Simulation summary

hydroxyl-terminated bixbyite Y2O3(111) (3.1 bridging OH nm⁻²) with an additional 3.1 HCl nm⁻² adsorbed, reaction HCl(g) → HCl(surface, split or whole), 1.94 nm² cell by rev-vdW-DF2//r2SCAN+rVV10 (remark: not checked against measurements; a rebuilt layer, which a real surface needn't reach) -> integral reaction energy at this coverage, averaged from zero coverage -2.16 eV, interval-averaged reaction energy (coverage from 2.1/nm² to the current coverage) -1.87 eV
monoclinic HfO2 with a fluorinated (001) face carrying bridging fluorine at an areal density of 7.6 nm⁻², Cl atom (bonded to Ti; Cl-Ti 2.17 Å) of intact adsorbed TiCl4, coverage 0.95 per nm² by HSE06 ΔSCF on r2SCAN+rVV10 geometries (remark: not checked against measurements; one of several forms of this termination; the surface is metastable, as it has a lower form) -> EB(Cl 2p3/2) − EB(Cl 2p3/2, Cl bonded to Ti in TiCl4 gas) -1.20 eV
threefold-coordinated In atom (two As neighbors, one O neighbor, one dangling bond) near the HfO2/In-terminated InAs(001) interface, 0.3 Å into the InAs from interface 1, the upper cation-terminated (001) face of InAs against HfO2, total charge 0, reaction: In• + NH3 → In-NH2 + H by HSE06 hybrid DFT (remark: one path at one site in one model; the released atom ends up bonded, not free; not checked against measurements) -> ETS − E(DB⁰) − E(NH3, gas) 2.08 eV, energy of the final state with respect to the neutral dangling bond plus free NH3 1.16 eV
clean Si-Co-Si trilayer-terminated CoSi2(111), Ti atom (bonded to 4 O, and to Co of the surface) of intact adsorbed Ti(OMe)4, coverage 0.91 per nm² by r2SCAN ΔSCF on r2SCAN+rVV10 geometries (remark: not checked against measurements; less sure for a transition metal in a compound) -> core-level Ti 2p3/2 binding-energy shift (relative to Ti bonded to 4 O in gaseous Ti(OMe)4, after adding the adsorbate-free surface's work function) -1.48 eV, initial-state part of the Ti 2p3/2 shift (relative to Ti bonded to 4 O in gaseous Ti(OMe)4, after adding the adsorbate-free surface's work function) 2.46 eV, final-state (screening) part of the Ti 2p3/2 shift (relative to Ti bonded to 4 O in gaseous Ti(OMe)4, after adding the adsorbate-free surface's work function) -3.94 eV
tetragonal molybdenum disilicide [#139], La diffusion via vacancies, on Si's site, paired with a vacancy of Si by RPBE on r2SCAN geometries (remark: not checked against measurements; activation energies built on it missed their lab check) -> migration energy in the (001) plane 1.79 eV, upper bound on the migration barrier for three-dimensional diffusion 2.78 eV, peak energy of the highest impurity–vacancy exchange step, measured from the most strongly bound impurity–vacancy pair 0.09 eV
monoclinic ZrO2 [P21/c], Se on O's site, charge -1, spin 1/2, on the O site with 3 Zr at a mean 2.09 Å, about C1 symmetry by HSE06 hybrid DFT -> total spin population on the O atoms 0.27 electrons, total spin population on the Se atoms 0.01 electrons, total spin population on the Zr atoms 0.72 electrons
a-SiO2 (4.1 OH/nm²), reaction O-SiMe2Cl* + H2O → O-SiMe2(OH)* + HCl (co-reactant's ligand exchange; following O-H* + SiMe2Cl2 → O-SiMe2Cl* + HCl; the grafted Si is bonded to one O of the surface), 1.45 nm² cell by transition-state theory on HSE06-D3(BJ)//r2SCAN+rVV10 with a ωB97M-V cluster correction (remark: r2SCAN+rVV10 missed its lab check on barriers; one patch of a glass that a learned potential made) -> common logarithm of the reaction rate in s⁻¹ per open site under 1 Torr of reactant gas at 100 °C -7.1, common logarithm of the reaction rate in s⁻¹ per open site under 1 Torr of reactant gas at 200 °C -5.4, common logarithm of the reaction rate in s⁻¹ per open site under 1 Torr of reactant gas at 300 °C -4.4, common logarithm of the reaction rate in s⁻¹ per open site under 1 Torr of reactant gas at 400 °C -3.6, log10(kf/s⁻¹) at 100 °C starting from the adsorbed pre-reaction complex -3.6, log10(kf/s⁻¹) at 200 °C starting from the adsorbed pre-reaction complex -0.8
hexagonal titanium diboride [#191], diffusion of interstitial Cl, in the fastest direction, within the (001) plane, under 1 bar each of HCl and H2, as if the solution stayed dilute and no compound formed by RPBE + harmonic transition-state theory on rescaled r2SCAN geometries and vibrations (remark: not checked against measurements; one hop wasn't confirmed by a DFT saddle, so a barrier may be higher) -> common logarithm of the permeability coefficient in atoms per metre per second at 100 °C -170.4, common logarithm of the permeability coefficient in atoms per metre per second at 400 °C -86.9, common logarithm of the permeability coefficient in atoms per metre per second at 800 °C -48.1